Computed values

formula, symmetry, functional, D_calc [g/cm3], energy relative to competing phases [meV per atom], atomization energy per atom [eV atom⁻¹]
CuScS2, P3m1, r2SCAN+rVV10, 4.01, -30, 5.12